Simulation summary

Crystal  Symmetry  Functional  Density of states within about 0.4 eV of the Fermi level [states/eV per atom]  Energy of mixing from ScPtZn and ZrPtZn in the P-62m structure [meV/atom]
Zn3Pt3ScZr2  Amm2, orthorhombic  r2SCAN+D3(BJ)-ATM  0.634  3.177